formula & space group & functional & volume [Å³/atom] \\
\hline
Bi$_{2}$O$_{2}$S & C2/c & r2SCAN & 19 \\